DFT results

When a neutral rhodium monovacancy (V_{Rh}) in In8 La2 Rh1 in P4/mmm (Rh-rich limit) is calculated with r²SCAN, the formation energy before geometry optimization is 2.24 eV and the ΔM_tot is 0.0 Bohr magnetons.
When F8 Ge2 Sn1 in C2/m is calculated with r2SCAN+rVV10, the single-layer thickness (outermost atoms, center to center) is 2.76 Å, the interlayer spacing in the crystal is 4.93 Å and the shortest distance between atoms in adjacent layers is 2.94 Å.
When Ba2 O8 Si3(0 0 1) in P2₁ (O termination above Ba) is calculated with r²SCAN, the outward relaxation of surface O atoms relative to the slab center is -0.13 Å.
When the (01-12) surface of NiCu in R-3m (ending in 0.5 Cu (out of NiCu) over NiCu0.5 (out of NiCu) and NiCu) is calculated with r²SCAN, the outward relaxation of surface Cu atoms relative to the slab center is -0.13 Å.
We ran r2SCAN with HSE06 band edges on a silicon monovacancy (V_{Si}) in Al4 O8 Si1 in C2/m (in the growth regime where the defect forms most readily) (remark: further charges may be stable) and found that its defect formation energy at mid-gap is 4.34 eV.
When molybdenum on the niobium site (Mo_{Nb}) in Mo1 Nb2 O8 in P1 (crystallographic site 1a located at 0, 0, 0) is calculated with r2SCAN with HSE06 band edges (remark: further charges may be stable; Its formation energy is below zero at every Fermi level, so either the crystal takes up this defect in bulk, or a competing phase that would limit it isn't listed), the ε(+1/0) − Ev is 2.51 eV and the Ec − ε(+1/0) is 0.79 eV.
When aluminum on the silicon site neighboring an oxygen interstitial defect (Al_{Si}–Oᵢ) in β-Si₃N₄ is calculated with r²SCAN, the metastable ε(−1/−2) − Ev is 2.51 eV.
We ran r2SCAN with HSE06 band edges on an oxygen monovacancy (V_{O}) in O12 Se1 Y6 in R3̄ (18f site at (0.04, 0.18, 0.89)) (remark: further charges may be stable) and found that its 0–0 transition energy for electron capture starting from charge state +1 is 2.13 eV, its E_rel (e⁻ capture at q = +1) is 1.15 eV, its mean phonon energy of the q → q − 1 electron-capture transition with q = +1 is 64 meV, its S (Huang–Rhys, lower bound) for e⁻ capture at q = +1 is 17.8, its classical electron capture barrier ΔEb (initial charge +1) is 0.21 eV and its vertical emission energy for radiative electron capture by the +1 state is 0.98 eV.